Simulation summary

surface-hydroxylated (0001) α-Al2O3 (areal density of bridging OH = 15.3 nm⁻²), O atom (in C4H10AlO4; bonded to 2 O) of the adsorbed product of the step O-AlMe(OiPr)* + O3 → O-Al(OiPr)(OOOMe)* (earlier: AlMe2(OiPr) monomer binds at O-H and loses Me as CH4), surface coverage 0.73 nm⁻² | r²SCAN+rVV10 (remark: the product may have lower forms) | minimum O–O bond length 1.41 angstrom | longest O–O bond length 1.47 angstrom | vertical position with respect to the top non-H surface atom prior to adsorption 2.4 angstrom
gaseous Fe(C13H21)(P5) (C13H21 has SMILES CC(C)(C)c1cc[c-](C(C)(C)C)c1), from the crystal with space group Pca21, 4 formula units per primitive cell, an ordered model of a disordered crystal | rev-vdW-DF2 | permanent electric dipole moment (μ) 4.14 D | mean distance between bonded iron and phosphorus atoms 2.373 angstrom | mean distance between bonded iron and carbon atoms 2.087 angstrom
(101) surface of α-cristobalite SiO2 with 4.9 Q³ silanols/nm², band of the O-H stretch of weakly hydrogen-bonded OH bonded to Si (2 modes per cell) at the reacting site after the step O-SiMe3* + ZrCl4 → O-ZrCl3* + SiMe3Cl (earlier: SiMe3(NMe2) binds at O-H and loses NMe2 as HNMe2), 1.6 nm² surface cell | r²SCAN+rVV10 (remark: such values missed their lab check in r2SCAN+rVV10; the product may have lower forms) | harmonic wavenumber of the lowest mode in the band 3777 cm⁻¹ | ν̃_harm of the band's highest-wavenumber component 3787 cm⁻¹ | harmonic vibrational wavenumber for light polarised along the surface normal 3778 cm⁻¹ | harmonic vibrational wavenumber for polarisation in the surface plane 3784 cm⁻¹
ordered In0.5Ga0.5As, Ga knock-on, ZB with CuAu ordering, 4 As nearest neighbours, 144-atom cell, 0 K, PKA direction ~3° off [111], 5° off the nearest-neighbour bond, straight-line miss distance 0.2 Å at the As atom 2.5 Å ahead, single run at 13.1 eV | r²SCAN molecular dynamics | recoil atom kinetic energy after 6.78 fs 12.01 eV | recoil atom kinetic energy after 8.73 fs 11.08 eV | recoil atom kinetic energy after 12.93 fs 7.74 eV | recoil atom kinetic energy after 18.32 fs 2.48 eV | recoil atom kinetic energy after 27.07 fs 0.18 eV | recoil atom kinetic energy after 38.35 fs 0.50 eV
adsorbed niobium cluster of 5 atoms on clean monoclinic HfO2(-111), most stable configuration found, no reaction with the surface | r²SCAN+rVV10 (remark: this method missed its lab check) | energy per atom relative to the bulk metal 1.95 eV | average binding energy per atom of the supported cluster, free-atom reference (positive = bound) 4.81 eV | splitting energy into 3-atom + 2-atom adsorbed clusters 2.47 eV
β-Si3N4(0001) with 6.0 × 10¹⁴ NH2/cm² and 6.0 × 10¹⁴ NH/cm², etch step (*N)2(*NH)SiCl + HF(g) + H2O(g) → (*N)2(*NH)SiF + HCl(g) + H2O(g) (HF replacing Cl, with H2O as the proton's relay), cell area 1.50 nm² | RPBE//r²SCAN+rVV10 (remark: r2SCAN+rVV10 missed its lab check on barriers; a higher saddle may lie on the way) | activation barrier relative to the adsorbed reactants 1.49 eV
W(CO)6 adsorbed on bare hexagonal La2O3(0001), coverage 0.83 per nm², intact | r²SCAN+rVV10 | shortest bond length between an O atom of the adsorbate and an La atom of the surface 2.53 angstrom | shortest bond length between an C atom of the adsorbate and an La atom of the surface 3.06 angstrom | shortest bond length between an C atom of the adsorbate and an O atom of the surface 1.35 angstrom | largest Δd(W-C) on adsorption 0.207 angstrom | largest Δd(C-O) on adsorption 0.108 angstrom
bare Ge(111), with adatoms and rest atoms (2×2), etch step CH2F2(g) → CH2F (on 1 Ge) + F (on 1 Ge) (CH2F2 breaking its C-F bond), 1.66 nm² cell | r²SCAN+rVV10 | zero-point contribution to the activation barrier measured from the adsorbed reactant -0.04 eV | transition-state ZPVE relative to that of the separated reactants -0.04 eV | zero-point energy correction to the adsorption energy prior to reaction 0.01 eV | ZPE(product) − ZPE(separated reactants) -0.02 eV
luzonite Ga0.75Al0.25As (space group P-43m), W replacing Ga, chemically ordered alloy | r2SCAN meta-GGA | net atomic charge of W from Bader analysis, defect charge state +1 1.01 e | net atomic charge of W from Bader analysis, defect charge state -1 0.74 e
4H-SiC(000-1):H (1 ML H on the top C layer) after substitution of 6.1 H nm⁻² by F, 0.98 nm² supercell | RPBE//r²SCAN+rVV10 (remark: a rebuilt layer, which a real surface needn't reach; on the hexagonally stacked one of this polytype's two terraces; r2SCAN+rVV10 missed its lab check on level shifts) | ΔE_vac vs. the unmodified surface (referenced to the potential deep in the slab) 2.21 eV
Ti2CN (space group I4_1/amd), Hf diffusion by exchange with a vacancy, atomically ordered alloy, impurity substituting for titanium and paired with a vacant titanium site | optB86b-vdW on r²SCAN geometries (remark: not checked against measurements; activation energies built on it missed their lab check) | energy barrier for migration parallel to [100] 4.67 eV | upper bound on the 3D migration barrier 5.22 eV | highest saddle-point energy for solute jumps, relative to the most stable solute–vacancy pair 4.40 eV
the reaction Si2H6* → SiH3SiH2* + H* on Mo(321) precovered with 10.8 F per nm², 1.11 nm² cell | harmonic transition-state theory on r²SCAN+rVV10//rev-vdW-DF2 (remark: the same calculation in rev-vdW-DF2 missed its lab check on clean surfaces' barriers; an adsorbate has partly split; an adsorbed state may be short-lived; it may split as it lands; the saddle is mainly another motion than the bond's breaking) | base-10 logarithm of the forward reaction rate constant in s⁻¹ at 200 °C 12.9 | base-10 logarithm of the forward reaction rate constant in s⁻¹ at 300 °C 13.0 | base-10 logarithm of the forward reaction rate constant in s⁻¹ at 400 °C 13.0
gas-phase proton-transfer reaction HfH(CH3O)3 + H2 → HfH2(CH3O)2 + CH3OH | ωB97X-D3(BJ) | entropy of the singlet transition state relative to the separated reactants at 298 K and 1 bar -113.2 J/(mol K) | ZPVE term in the enthalpy barrier for the singlet channel with respect to infinitely separated reactants 10.8 kJ/mol
polar o-HfO2 co-doped with cation-site La (3.12%) and anion-site H (1.56%), zero external stress, random alloy modelled by one Hf31LaO63H SQS | r2SCAN meta-GGA (remark: not checked against measurements) | a 5.259 angstrom | unit-cell dimension along the b axis 5.047 angstrom | lattice constant c 5.078 angstrom
surface reaction Al(CH3)2Cl* → Al(CH3)2* + Cl* over η2-CuAl(001) (Al/Cu termination, b < c < a setting) | r²SCAN+rVV10//rev-vdW-DF2 (remark: the same calculation in rev-vdW-DF2 missed its lab check) | barrier height from the adsorbed reactant to the transition state 0.55 eV | ETS relative to the gas-phase reactant -1.28 eV
one adsorbed N atom on an Au(111) substrate | DFT (PBEsol) (remark: the same calculation in r2SCAN+rVV10 missed its lab check on barriers) | lowest hopping diffusion barrier 0.687 eV
bilayer of GaSe-type GaInS2 (S-Ga-In-S from the bottom) on SnSe2 in AbC CaaC stacking, stacking listed bottom to top, anions in uppercase, layers strained to a common in-plane lattice constant | optB86b-vdW (remark: not checked against measurements; sensitive to the choice of valence shells) | energy relative to AbC AbbA stacking 82.21 meV per unit cell | vertical separation between the closest atomic planes of neighboring layers 3.738 angstrom
hydroxylated m-ZrO2 ((-111)) with surface densities of 2.3 terminal OH, 2.3 bridging OH and 2.3 H2O per nm², reaction O-H* + InMe3 → O-InMe2* + CH4 (first ligand exchange), 1.33 nm² supercell | r²SCAN+rVV10 | d(H–C) at the TS (bond formed) 1.41 angstrom | d(In–O) at the TS (bond formed) 2.17 angstrom | TS bond length of the O–H bond that is cleaved 1.23 angstrom | TS bond length of the In–C bond that is cleaved 2.45 angstrom | lower bound on the imaginary vibrational wavenumber of the transition state 1063 cm⁻¹
gas-phase dissociative ionization of the WCl5–tetrahydrofuran complex to the THF radical cation, neutral WCl5 and 2 electrons, thf: tetrahydrofuran | r²SCAN-D4//ωB97X-D3(BJ) (remark: not checked against measurements) | thermochemical onset at 0 K 9.97 eV
a single Bi adatom at a close-packed step of Rh(100) | DFT (PBEsol) (remark: the same calculation in r2SCAN+rVV10 missed its lab check on barriers) | migration barrier on the upper terrace, by hopping 0.892 eV | ledge diffusion barrier, hopping at the foot of the step 0.504 eV | activation energy for hopping down over the step edge, starting at the upper edge 1.299 eV | Ehrlich–Schwöbel barrier via hopping (saddle-point energy at the step minus that on the terrace) 0.466 eV | step-edge exchange barrier for downward transport, referenced to the adatom at the upper edge 1.611 eV | Schwoebel barrier for exchange at the step edge (descent saddle less terrace saddle) 0.778 eV
one Au adatom at the triangular-microfaceted B step of the Os(0001) surface | transition-state theory on PBEsol with r²SCAN+rVV10's prefactor (remark: the same calculation in r2SCAN+rVV10 missed its lab check on barriers) | k_terrace per path for hopping (T = 25 °C) 3.2e+09 s⁻¹ | k_terrace per path for hopping (T = 100 °C) 1e+10 s⁻¹ | k_terrace per path for hopping (T = 250 °C) 4e+10 s⁻¹
surface step SiH4* + I* → SiH3* + HI* on the Si-terminated TaSi2(10-12) surface carrying 6.5 preadsorbed I per nm², supercell area of 1.53 nm² | rev-vdW-DF2 (remark: this method missed its lab check on clean surfaces' barriers; the barrier may be far too high, as the path may not begin at the reactant's lowest pose; the surface itself rearranges; the search may have missed a lower arrangement of the layer; it binds differently on the clean surface) | transition-state energy relative to that on the clean surface, both referenced to the gas phase 1.87 eV
reaction SiBr4(g) + SiH2Cl2(g) → SiHCl2SiBr3(g) + HBr(g) | transition-state theory with Eckart tunneling on ωB97M-V//ωB97X-D3(BJ) (remark: not checked against measurements) | common logarithm of the high-pressure limiting rate coefficient in cm³ molecule⁻¹ s⁻¹ at 100 °C -51.6 | common logarithm of the high-pressure limiting rate coefficient in cm³ molecule⁻¹ s⁻¹ at 200 °C -43.7 | common logarithm of the high-pressure limiting rate coefficient in cm³ molecule⁻¹ s⁻¹ at 300 °C -38.5 | common logarithm of the high-pressure limiting rate coefficient in cm³ molecule⁻¹ s⁻¹ at 400 °C -34.9
CH3NC at Ni-terminated Ni2Si(100) (δ phase, b < a < c axis convention) precovered by 15.3 Si per nm², supercell area of 1.05 nm² | RPBE//rev-vdW-DF2 (remark: the same calculation in rev-vdW-DF2 missed its lab check on clean surfaces) | formation energy referenced to gas-phase CH4, NH3 and H2 3.74 eV | ΔE_ads relative to the clean surface (positive = weaker adsorption) 0.49 eV